Simulation summary

HSE06 gives the Cu_Ga defect in cubic Ga₇AlAs₈ (No. 216) (ordered alloy, Wyckoff position 4a, coordinated by 4 As at an average distance of 2.46 Å) (remark: spin-orbit coupling matters here, and is left out; may be too deep; less sure for a partly filled d or f shell; this method missed its lab check) a (0/−) acceptor level above the valence band of 0.20 eV, a (0/−) acceptor level below the conduction band of 1.28 eV, a (−/2−) double acceptor level above the valence band of 0.69 eV and a (−/2−) double acceptor level below the conduction band of 0.79 eV.

r2SCAN + one-dimensional multiphonon theory with HSE06 coupling predicts that the Sr_Hf defect in ferroelectric orthorhombic HfO₂ (M_tot = 2 μ_B at q = +2, M_tot = 1 μ_B at q = +1, metastable state at q = +1) (remark: the same atoms are lower as another defect; one charge would lose its carrier to a band; from an extrapolated curve; such values missed their lab check badly, and real capture can be far faster) has a σp (direct multiphonon, 300 K, q = +1) of 9.3e-21 cm².